Computed values

| formula | symmetry | functional | bulk modulus [GPa] |
|---|---|---|---|
| SSe3Si2 | C2 | GGA-PBEsol | 24 |
| AgCa2Mg | Amm2 | r²SCAN | 29 |
| Ag2GaPd | Fmmm | GGA-PBEsol | 127 |
| Al4W3 | I4/mmm | r²SCAN | 180 |